DFT results

When cleavage on the (001) plane of MoSi2 (I4/mmm) (C11b structure, cut between atomic planes 1.33 Å apart, with Si outermost on both sides) is calculated with r2SCAN (remark: not checked against measurements), the ideal work of separation to form two surfaces relaxed with (1×1) periodicity is 4.92 J/m2, the sum of the unrelaxed surface energies of the two cleavage faces (γ_1 + γ_2) is 5.03 J/m2, the maximum traction under rigid separation is 35.5 GPa, the crack opening at the maximum of the traction–separation curve is 0.6 angstrom and the unrelaxed cleavage energy per broken bond is 0.54 eV.

When (111) cleavage through a layer of substitutional Co on Al sites in Al (Fm3̄m) (Co areal density 3.63 nm⁻², i.e. 1 per 4 in-plane primitive cells, uncharged cell, interlayer spacing 2.30 Å at the cut) is calculated with r2SCAN (remark: not checked against measurements), the relaxed W_sep (total for the two surfaces) is 2.04 J/m2.

We ran RPBE on rescaled r2SCAN geometries on decohesion between adjacent (111) planes in TiC (Fm3̄m) (cut with steps, periodic cell with sides 6.12 and 6.12 Å and included angle 60°) (remark: not checked against measurements; may be of another magnetic state) and found that its relaxed cleavage energy (sum over both faces, most stable structure found in r2SCAN) is 5.10 J/m2.

When decohesion between adjacent (110) planes in Ru (Fm3̄m) (cleaved between atomic layers spaced 1.34 Å apart) is calculated with r2SCAN+rVV10 on r2SCAN geometries (remark: not checked against measurements), the ideal work of separation to form two surfaces relaxed with (1×1) periodicity is 6.82 J/m2, the sum of the unrelaxed surface energies of the two cleavage faces (γ_1 + γ_2) is 7.38 J/m2 and the maximum traction under rigid separation (estimated at the r2SCAN peak-traction opening) is 41.0 GPa.

When (0001) cleavage through a layer of substitutional Sc on Co sites in Co (P6₃/mmc) (Sc areal density 4.78 nm⁻², i.e. 1 per 4 in-plane primitive cells, uncharged cell, interlayer spacing 1.98 Å at the cut) is calculated with r2SCAN on rescaled PBEsol geometries (remark: not checked against measurements), the relaxed W_sep (total for the two surfaces) is 3.36 J/m2.

When decohesion between adjacent (310) planes in Ir (Fm3̄m) (cut with steps, periodic cell with sides 7.19 and 7.19 Å and included angle 115°) is calculated with RPBE on rescaled r2SCAN geometries (remark: not checked against measurements), the relaxed cleavage energy (sum over both faces, most stable structure found in r2SCAN) is 5.50 J/m2.

When (111) cleavage through a layer of substitutional Os on Cu sites in Cu (Fm3̄m) (Os areal density 4.52 nm⁻², i.e. 1 per 4 in-plane primitive cells, uncharged cell, interlayer spacing 2.06 Å at the cut) is calculated with PBEsol on rescaled r2SCAN geometries (remark: not checked against measurements; may be of another magnetic state), the relaxed W_sep (total for the two surfaces) is 3.66 J/m2.

When decohesion between adjacent (110) planes in PtAl₂ (Fm3̄m) (fluorite phase, cleavage across a 2.09 Å interlayer gap, exposing platinum and aluminum on each face) is calculated with r2SCAN+rVV10 on r2SCAN geometries (remark: not checked against measurements), the ideal work of separation to form two surfaces relaxed with (1×1) periodicity is 3.36 J/m2, the sum of the unrelaxed surface energies of the two cleavage faces (γ_1 + γ_2) is 3.47 J/m2 and the maximum traction under rigid separation (estimated at the r2SCAN peak-traction opening) is 21.6 GPa.